First-principles data

Cr incorporated on the B sublattice in zincblende boron phosphide (1×10²⁰ cm⁻³ of defects in the -1 charge state, neglecting phonon-carrier scattering) was studied in HSE06 (partly with r2SCAN force constants) + T-matrix and Boltzmann transport (remark: the same calculation in r2SCAN missed its lab check on dopants that give free carriers; from a small supercell, whose images affect the defect strongly), where its κL at 200 K equals 288 W m-1 K-1, its κL at 400 K equals 135 W m-1 K-1 and its κL at 600 K equals 95.6 W m-1 K-1. Pb incorporated on the In sublattice in cubic indium arsenide (space group F-43m) (1×10²⁰ cm⁻³ of defects in the +1 charge state, neglecting phonon-carrier scattering) was studied in HSE06 (partly with r2SCAN force constants) + T-matrix and Boltzmann transport (remark: the same calculation in r2SCAN missed its lab check on dopants that give free carriers; the defect's scattering is probably a little low), where its κL at 200 K equals 27.3 W m-1 K-1, its κL at 400 K equals 14.3 W m-1 K-1 and its κL at 600 K equals 9.40 W m-1 K-1. Within PBEsol (partly with r2SCAN force constants) + T-matrix and Boltzmann transport, Pt incorporated on the Ga sublattice in rhombohedral ZnInGaO4 (indium gallium zinc oxide) (space group R3m) (ordered model, q = 0, 1 unpaired electron(s), 1×10²⁰ cm⁻³ defects, direction-averaged) (remark: the same calculation in r2SCAN missed its lab check; leaves out scattering by the defect's spin or reorientation; the real, disordered material conducts heat much less well) is found to have a κL at 200 K of 21.9 W m-1 K-1, a κL at 400 K of 11.2 W m-1 K-1 and a κL at 600 K of 7.73 W m-1 K-1. A Fe interstitial defect in alpha-alumina (1×10^20 uncharged defects per cm³, each with 2 unpaired electrons, mean over directions) was studied in r2SCAN + T-matrix and Boltzmann transport (remark: this method missed its lab check; leaves out scattering by the defect's spin or reorientation; may not be converged in the phonon mesh), where its κL at 200 K equals 39.7 W m-1 K-1, its κL at 400 K equals 20.0 W m-1 K-1 and its κL at 600 K equals 14.0 W m-1 K-1.